Simulation summary

According to LDA+U, the (11-20) surface of LiNbO3-type MgTiO3 (R3c) (10.1 Å film) has an electron affinity of 3.87 eV.
According to r²SCAN, a Ce_Re center in ReSTe (#119) (1 of 8 replaced) has a lattice constant c of 10.62 Å, a mean distance from the doped site to its 3 nearest neighbours of 2.618 Å and a change in volume per atom of 6.111 %.
At the SOGGA level, ScTi3Co8 (R3m) shows a density of states within about 0.4 eV of the Fermi level of 1.365 states/eV per atom.
At the HSE level, the (010) surface plane of GeSiO4 (#65) (film thickness 9.2 Å) shows a mean distance to the nearest neighbour of 1.789 Å, a distance between the film's outermost nuclei of 8.384 Å and a shortest distance between two atoms of 1.690 Å.